Mn2Pt10AsP (I4/mmm, No. 139) | DFT (PBEsol) (remark: doubtful) | magnetocrystalline anisotropy energy (positive for an easy axis) -0.218 meV/atom | K_u -2.306 MJ/m³
Y2FeAl6 (Fm-3m, No. 225) | DFT (PBEsol) | magnetocrystalline anisotropy energy (positive for an easy axis) 0.000 meV/atom | K_u 0.000 MJ/m³
Co (Fm-3m), (111) surface, 6.0 Å film | DFT (PBEsol) (remark: doubtful) | magnetocrystalline anisotropy energy (positive for an easy axis) 0.198 meV/atom | MAE per unit area of the film (positive for easy axis) 1.835 mJ/m²
Mn2SSe2 (R-3m, No. 166), 2D form, 2 monolayers | rVV10 (remark: doubtful) | magnetocrystalline anisotropy energy (positive for an easy axis) -0.057 meV/atom | MAE per unit area of the film (positive for easy axis) -0.823 mJ/m²
NiAu (P4/nmm, No. 129), (001)-oriented surface, thickness t = 6.9 Å | DFT (PBEsol) (remark: doubtful) | magnetocrystalline anisotropy energy (positive for an easy axis) 0.349 meV/atom | MAE per unit area of the film (positive for easy axis) 2.815 mJ/m²
Co6BSi2 (P-62m, No. 189) | DFT (LDA) (remark: doubtful) | magnetocrystalline anisotropy energy (positive for an easy axis) -0.012 meV/atom | K_u -0.207 MJ/m³ | orbital magnetic moment μ_L of the most magnetic species 0.027 μB
Co11Pb3Si2 (P4/mmm, No. 123) | DFT (LDA) | magnetocrystalline anisotropy energy (positive for an easy axis) 0.116 meV/atom | K_u 1.536 MJ/m³ | orbital magnetic moment μ_L of the most magnetic species 0.054 μB | VRH Poisson's ratio 0.394
Co2NiPd (Pmm2, No. 25) | DFT (PBEsol) (remark: doubtful) | magnetocrystalline anisotropy energy (positive for an easy axis) 0.103 meV/atom | K_u 1.427 MJ/m³
FePt2 (I4/mmm, No. 139) | WC (remark: doubtful) | magnetocrystalline anisotropy energy (positive for an easy axis) 1.098 meV/atom | K_u 12.61 MJ/m³